DFT results

We ran PBEsol on Pb7STe6 (R-3m) and found that its softest optical mode frequency at q = 0 (negative if unstable) is 23.17 cm⁻¹.
We ran HISS+SOC on ZnCu4Hf (F-43m) and found that its softest optical mode frequency at q = 0 (negative if unstable) is 100.7 cm⁻¹.
When Ba2Sc2P2C (I4/mmm) is calculated with PBEsol, the softest optical mode frequency at q = 0 (negative if unstable) is 76.12 cm⁻¹.
When SrAuSb (P-6m2) (-0.8% uniaxial strain along [11-20]) is calculated with PBEsol, the softest optical mode frequency at q = 0 (negative if unstable) is 27.49 cm⁻¹.